With LDA, we obtain for As4Ca4CdZn [Cm, #8] a calculated smallest direct gap of 0.813 eV. Calculations on AgBCo2O4 [I-42m, #121] with r2SCAN (remark: not the ground state) yield a largest spin moment on one atom of 2.531 μB. With vdW-DF-cx, we obtain for MoN4TiZr2 [P3m1, #156] (lattice parameters set to TiNb2MoN4 values) a net moment of 0.03 μB per atom. With PET-MAD-S 1.6 (machine-learned potential), we obtain for IrMo3Zr2 [R-3m, #166] (under +3% shear between [11-20] and [1-100]) a lowest optical phonon at the zone centre (negative if imaginary) of 86.77 cm⁻¹. Calculations on Ag3MnS4 [I-42m, #121] with TM yield a net moment of 0.25 μB per atom. Calculations on BaAgGa3 [I4mm] (+1.6% biaxial strain in the (001) plane) with HSE06 (remark: without LO-TO splitting) yield a top optical phonon of 169 cm⁻¹. With r2SCAN, we obtain for Ba3GeS2O3 [R3m] a hole mass (harmonic mean over directions) of 0.822 m_e and a highest zone-centre vibration of the computed cell of 679.6 cm⁻¹. With PBEsol+SOC, we obtain for RuPt2 [C2/m] a density of states within about 0.4 eV of the Fermi level of 1.281 states/eV per atom. Calculations on La2PtSi3 [C2] with MACE-MPA-0 (machine-learned potential) yield a volume of 21.8 Å³ per atom. With PBEsol, we obtain for CdS2Zn [R3m, #160] (remark: without LO-TO splitting) a top optical phonon of 334 cm⁻¹. Calculations on Ca3SSe2 [Immm, #71] with revM06 yield a calculated smallest direct gap of 5.359 eV. Calculations on Sn5S2Se3 [Immm] with PBEsol (remark: doubtful: differences from other cells or methods may come from unequal k-meshes, smearings or other settings) yield a highest zone-centre vibration of the computed cell of 187.3 cm⁻¹. With r2SCAN, we obtain for Co2CrIn [Fm-3m, #225] (lattice parameters set to TiCo2In values) a net moment of 1.15 μB per atom. In experiments on unstrained Co2CrIn (Fm-3m), the saturation moment per atom is 0.295 μB (at 4.2 or 5 K). With MACE-MPA-0 (machine-learned potential), we obtain for Al2Fe3Mn [Cmmm, #65] a volume of 11.8 Å³ per atom. Calculations on lead diselenide [Pnnm, #58] with r2SCAN yield an energy of formation of -0.37 eV per atom. With PBEsol, we obtain for Au2PdSn [I-4m2, #119] a resistivity at 300 K of 26.1 μΩ cm.